Calculated properties

- MgCu2SiSe4(1 0 3) in I-42m, Se termination above Si, from the bulk band edges: hybrid DFT (HSE06) E_vac − E_CBM 3.79 eV
- Zr6Fe0.25Pt0.75Sb2 in P-62m, randomly substituted solid solution: DFT (r2SCAN) site-averaged size of the atomic-sphere spin moment on iron 0.45 μ_B
- Hf2N2Se in P6_3/mmc, H_i, optimal growth conditions for forming the defect: r2SCAN with HSE06 band edges formation energy in the +1 charge state with the Fermi level at the valence band maximum 0.68 eV, formation energy in the -1 charge state with the Fermi level at the valence band maximum 2.59 eV
- C15 CaPt2 in Fd-3m, (111) surface, ending in half a plane of Pt over Ca: DFT (r2SCAN) WF 3.03 eV
- BeSeO3·H2O in P2_12_12_1, S_O, Wyckoff position 4a at (0.21, 0.83, 0.88), chemical potentials most favourable to the defect: r2SCAN with HSE06 band edges formation energy with the Fermi level at midgap 4.13 eV
- AgMg2Sr in Cmcm, V_Ag×, silver-rich environment: DFT (r2SCAN) formation enthalpy 1.10 eV
- C6H6CdN4O4 in P-1: r2SCAN+rVV10 theoretical band gap energy Eg of the free-standing monolayer 2.56 eV, theoretical minimum direct band gap of the monolayer 2.59 eV
- Sc7BCl12(10-10) in R3, Cl termination above Cl, Cl, Sc (out of ScCl), Cl, Sc, Cl, ScCl and ScB, from the bulk band edges: hybrid DFT (HSE06) E_vac − E_CBM 3.42 eV
- ScCoSm2O6 in P2_1/c, H_i: r2SCAN with HSE06 band edges E_ZPL (hole capture, initial charge 0) 3.01 eV, lattice relaxation energy for hole capture by the 0 charge state 1.08 eV, ⟨ħω⟩ (h⁺ capture, initial q = 0) 73 meV, HR factor S, lower limit (h⁺ capture, charge state 0) 14.7, crossing-point barrier for nonradiative multiphonon hole capture by the center in charge state 0 0.86 eV, PL peak position for radiative hole capture by the 0 charge state 1.93 eV
- Li3Ta12O31 in Pm, (001) surface, ending in O over Ta2O3: DFT (r2SCAN) WF 5.30 eV
- SnTa2O6 in C2/c, self-trapped electron: DFT (r2SCAN) trapping energy E_trap 0.19 eV, level depth from the CBM (E_CBM − E) 0.93 eV, lattice deformation energy 0.74 eV
- wurtzite MgTe, I_Te, optimal growth conditions for forming the defect: r2SCAN+rVV10 with HSE06 band edges (remark: further charges may be stable) formation energy in the +1 charge state with the Fermi level at the valence band maximum -1.51 eV, formation energy in the 0 charge state with the Fermi level at the valence band maximum 1.81 eV, formation energy in the -1 charge state with the Fermi level at the valence band maximum 4.99 eV
- ErPS(0 0 1) in Pnma, 2 S termination above Er, from the bulk band edges: hybrid DFT (HSE06) (remark: 4f levels left out) IP 5.85 eV
- open-framework Si (Si24), (0 1 0) surface plane, Si termination above Si and Si, from the bulk band edges: DFT (r2SCAN) IP 4.95 eV; vs experiment: Si (Fd-3m): ionisation energy = 5.33 eV
- ZnDy2S4 in Pnma, V_Dy, 4c site (0.23, 0.25, 0.49): r2SCAN with HSE06 band edges ZPL energy for electron capture by the +1 charge state 1.84 eV, relaxation energy for electron capture in charge state +1 1.35 eV, mean phonon energy Eph for capture of an electron by the +1 charge state 23 meV, lower bound on the Huang–Rhys factor S for electron capture in charge state +1 58.0, classical CC-diagram barrier to nonradiative electron trapping by a defect of charge +1 0.05 eV
- LiBaSb in P63/mmc, (10-12) surface, ending in LiSb over 2 Ba, from the bulk band edges: r2SCAN+rVV10 IP 3.46 eV
- ε-SnCu3(0 1 0) in Pmmn, a half-occupied layer of Cu termination above CuSn: DFT (r2SCAN) azimuthally averaged tensile surface stress 1.0 N/m
- zinc-blende SiGe in F-43m, vacancy of Si next to interstitial F, an ordered alloy: hybrid DFT (HSE06) (remark: v_Si–F_i(-2) can rearrange into a lower defect; shallow levels aren't counted) lowest stable net charge -2 e
- V2ZnCuO7(0 0 1) in C2, Zn termination above O, from the bulk band edges: DFT (r2SCAN) E_vac − E_CBM 5.13 eV
- TeI3Cl in Pmn21: r2SCAN+rVV10 convex hull distance ΔE_hull 56 meV per atom, cohesive energy 1.88 eV atom⁻¹, D_calc 4.55 g cm⁻³, SOC-corrected formation energy -0.239 eV atom⁻¹
- CrScCl6 in C2: hybrid DFT (HSE06) theoretical band gap energy Eg of the free-standing monolayer 4.25 eV
- ordered AlSb0.25As0.75(2 1 0) in P-43m, a half-occupied layer of SbAs termination above Al: r2SCAN+rVV10 filled surface-state position with respect to the VB maximum 1.00 eV, azimuthally averaged tensile surface stress 1.3 N/m
- spinel Rh2MnO4(1 0 0), a half-occupied layer of Mn termination above 2 O: r2SCAN+U filled surface-state position with respect to the VB maximum 0.25 eV, empty surface state depth below EC 0.40 eV, azimuthally averaged tensile surface stress 2.0 N/m
- yttrium aluminum garnet (Al5Y3O12), Al_i: hybrid DFT (HSE06) (remark: further charges may be stable) E(3+/2+) - E_VBM 5.12 eV, E_CBM - E(3+/2+) 1.19 eV, E(2+/1+) - E_VBM 5.27 eV, E_CBM - E(2+/1+) 1.04 eV
- Hf3Ti3NiSb2 in P-62m, (10-10) surface, ending in Hf over Sb: DFT (r2SCAN) WF 4.05 eV
- CdSe0.743S0.257 in F-43m, randomly substituted solid solution: r2SCAN+rVV10 atomic volume 27.5 A^3/atom
- wurtzite ZnO in P6_3mc, Ag_Zn–H_i center: hybrid DFT (HSE06) total magnetization for charge state q = +1 1 μ_B, total magnetization for charge state q = 0 0 μ_B
- Sc2GeI2 in R-3m: hybrid DFT (HSE06) theoretical band gap energy Eg of the free-standing monolayer 0.46 eV
- m-ZrO2, La_Zr–Sr_Zr center: hybrid DFT (HSE06) (remark: the host may rearrange around La_Zr–Sr_Zr(-1)) metastable E(1-/2-) - E_VBM 2.23 eV, metastable E_CBM - E(1-/2-) 2.97 eV
- Na3OCl in Pm-3m, Cl_i: DD-RSH-CAM E(1+/1-) - E_VBM 2.65 eV, E_CBM - E(1+/1-) 3.33 eV
- La3Ba4F17 in P1, Zr_La, 1a (0.2, 0.89, 0.35): r2SCAN with HSE06 band edges E(1+/0) - E_VBM 6.38 eV, E_CBM - E(1+/0) 1.89 eV, E(2-/3-) - E_VBM 7.81 eV, E_CBM - E(2-/3-) 0.47 eV
- PtO2 in P6_3mc, F_O, 2a (0, 0, 0.11): r2SCAN+rVV10 with HSE06 band edges E(1+/0) - E_VBM 1.50 eV, E_CBM - E(1+/0) 1.55 eV, E(0/1-) - E_VBM 2.56 eV, E_CBM - E(0/1-) 0.49 eV